compound  space group  case  functional  work function [eV]
InHf4N3(10-12) surface  #194  -  r²SCAN  3.25
MnCo2B  Pnma  (021) surface  r²SCAN  4.39
MnAuB(1 7 0) surface  #63  -  r²SCAN  4.70
Zr4TiGe3(2 1 1) surface  #140  -  r²SCAN  3.24
TmAl2Ge2(01-12) surface  #164  -  r²SCAN  4.21
Mg2CoGa2(1 1 0) surface  #139  -  r²SCAN  3.76
HfCoP  Pnma  (101) surface, no spin  r²SCAN  3.56
Y5SiSe4(1 0 5) surface  #71  -  r²SCAN  2.84